| Compound | Space group | Case | Theory | Remark | Result |
|---|---|---|---|---|---|
| MgO | - | Pd substituting for Mg, neutral, 2 unpaired electrons, 1e20 defects/cm³ | PBEsol (partly with r2SCAN force constants) + T-matrix and Boltzmann transport | the same calculation in r2SCAN missed its lab check; leaves out scattering by the defect's spin or reorientation | average inverse relaxation time for phonon-defect scattering at 2 THz 1.6 ns⁻¹; average inverse relaxation time for phonon-defect scattering at 3 THz 14 ns⁻¹; average inverse relaxation time for phonon-defect scattering at 4 THz 130 ns⁻¹; average inverse relaxation time for phonon-defect scattering at 6 THz 100 ns⁻¹; average inverse relaxation time for phonon-defect scattering at 8 THz 48 ns⁻¹; average inverse relaxation time for phonon-defect scattering at 12 THz 95 ns⁻¹ |
| AlN | - | Zr substituting for Al, charge -1, 2 unpaired electrons, no free-carrier scattering, 1e20 defects/cm³ | HSE06 (partly with r2SCAN force constants) + T-matrix and Boltzmann transport | the same calculation in r2SCAN missed its lab check on dopants that give free carriers; the defect's scattering is probably a little low; leaves out scattering by the defect's spin or reorientation; from a small supercell, whose images affect the defect strongly | average inverse relaxation time for phonon-defect scattering at 2 THz 2.3 ns⁻¹; average inverse relaxation time for phonon-defect scattering at 3 THz 30 ns⁻¹; average inverse relaxation time for phonon-defect scattering at 4 THz 440 ns⁻¹; average inverse relaxation time for phonon-defect scattering at 6 THz 200 ns⁻¹; average inverse relaxation time for phonon-defect scattering at 8 THz 140 ns⁻¹; average inverse relaxation time for phonon-defect scattering at 12 THz 150 ns⁻¹ |
| alpha-Al₂O₃ | - | F interstitial, charge +1, no free-carrier scattering, 1e20 defects/cm³ | HSE06 (partly with r2SCAN force constants) + T-matrix and Boltzmann transport | the same calculation in r2SCAN missed its lab check on dopants that give free carriers; the defect's scattering is probably a little low | average inverse relaxation time for phonon-defect scattering at 2 THz 2.8 ns⁻¹; average inverse relaxation time for phonon-defect scattering at 3 THz 24 ns⁻¹; average inverse relaxation time for phonon-defect scattering at 4 THz 200 ns⁻¹; average inverse relaxation time for phonon-defect scattering at 6 THz 140 ns⁻¹; average inverse relaxation time for phonon-defect scattering at 8 THz 130 ns⁻¹; average inverse relaxation time for phonon-defect scattering at 12 THz 150 ns⁻¹ |
| 4H-SiC | - | Cl substituting for C, 4H polytype, hexagonal (h) C site, neutral, 1 unpaired electron, 1e20 defects/cm³ | r2SCAN + T-matrix and Boltzmann transport | this method missed its lab check; leaves out scattering by the defect's spin or reorientation | average inverse relaxation time for phonon-defect scattering at 2 THz 0.19 ns⁻¹; average inverse relaxation time for phonon-defect scattering at 3 THz 1.2 ns⁻¹; average inverse relaxation time for phonon-defect scattering at 4 THz 5.4 ns⁻¹; average inverse relaxation time for phonon-defect scattering at 6 THz 110 ns⁻¹; average inverse relaxation time for phonon-defect scattering at 8 THz 170 ns⁻¹; average inverse relaxation time for phonon-defect scattering at 12 THz 110 ns⁻¹ |
| ZnTe | - | F substituting for Te, charge +1, F relaxed off the site, no free-carrier scattering, 1e20 defects/cm³ | HSE06 (partly with r2SCAN force constants) + T-matrix and Boltzmann transport | the same calculation in r2SCAN missed its lab check on dopants that give free carriers; the defect's scattering is probably a little low | average inverse relaxation time for phonon-defect scattering at 0.5 THz 0.85 ns⁻¹; average inverse relaxation time for phonon-defect scattering at 1 THz 27 ns⁻¹; average inverse relaxation time for phonon-defect scattering at 1.5 THz 74 ns⁻¹; average inverse relaxation time for phonon-defect scattering at 2 THz 80 ns⁻¹ |
| zincblende GeSi | F4̄3m, no. 216 | Au interstitial, ordered model, charge +1, no free-carrier scattering, 1e20 defects/cm³ | HSE06 (partly with r2SCAN force constants) + T-matrix and Boltzmann transport | the same calculation in r2SCAN missed its lab check on dopants that give free carriers; the real, disordered material conducts heat much less well; rough, as an atom is too loosely held to be harmonic | average inverse relaxation time for phonon-defect scattering at 0.5 THz 0.12 ns⁻¹; average inverse relaxation time for phonon-defect scattering at 1 THz 3.1 ns⁻¹; average inverse relaxation time for phonon-defect scattering at 1.5 THz 43 ns⁻¹; average inverse relaxation time for phonon-defect scattering at 2 THz 170 ns⁻¹; average inverse relaxation time for phonon-defect scattering at 3 THz 91 ns⁻¹; average inverse relaxation time for phonon-defect scattering at 4 THz 100 ns⁻¹ |
| rhombohedral ZnInGaO₄ | R3m, no. 160 | vanadium substituting for Zn, ordered model, charge +3, no free-carrier scattering, 1e20 defects/cm³ | HSE06 (partly with r2SCAN force constants) + T-matrix and Boltzmann transport | the same calculation in r2SCAN missed its lab check on dopants that give free carriers; the defect's scattering is probably a little low; the real, disordered material conducts heat much less well | average inverse relaxation time for phonon-defect scattering at 0.5 THz 0.070 ns⁻¹; average inverse relaxation time for phonon-defect scattering at 1 THz 1.6 ns⁻¹ |
| Ge | - | substitutional Ir atom, neutral, 1 unpaired electron, 1e20 defects/cm³ | r2SCAN + T-matrix and Boltzmann transport | this method missed its lab check; leaves out scattering by the defect's spin or reorientation | average inverse relaxation time for phonon-defect scattering at 0.5 THz 0.16 ns⁻¹; average inverse relaxation time for phonon-defect scattering at 1 THz 4.1 ns⁻¹; average inverse relaxation time for phonon-defect scattering at 1.5 THz 110 ns⁻¹; average inverse relaxation time for phonon-defect scattering at 2 THz 100 ns⁻¹; average inverse relaxation time for phonon-defect scattering at 3 THz 64 ns⁻¹; average inverse relaxation time for phonon-defect scattering at 4 THz 20 ns⁻¹ |